Compound, Case, Method, Remark, Result
(110)-oriented copper with 16.7 × 10¹⁴ chlorine atoms/cm² added to its bare surface, "recoil ejection of Cl from the surface, kick along the outward normal to the Cl atom, which has 2 Cl-Cu bonds to the surface and lies 2.61 Å below the highest atom, 0.72 nm² cell at 0 K, one trajectory after a recoil of 5.866 eV", r²SCAN molecular dynamics, -, gain in potential energy (at 77.76 fs) 3.36 eV; gain in potential energy (at 91.66 fs) 3.66 eV; gain in potential energy (at 110.13 fs) 3.86 eV; gain in potential energy (at 130.1 fs) 3.96 eV; gain in potential energy (at 147.74 fs) 3.95 eV
uncovered W(110) substrate, "one impact of a neutral 50 eV Ar atom, incident at 30° from the normal, on a line that passes 0.55 Å from W at the top and 0.63 Å from W 2.1 Å below the top, slab at 0 K, depths below the host's highest atom, negative above it", r²SCAN molecular dynamics, "one trajectory, not a mean", gain in potential energy (at 111.5 fs) 13.58 eV; gain in potential energy (at 363.5 fs) 8.28 eV